Calculated properties

AlN:Se (P63mc, [Se] = 1.3×10²¹ cm⁻³, 2.78% of N sites), periodic array of neutral dopants, undoped r2SCAN lattice, site symmetry m, no SOC by TASK on r²SCAN geometries (remark: not checked against measurements) → CBM weight on Se 0.9 %, energy of the minority-spin conduction band edge relative to the majority-spin edge -0.120 eV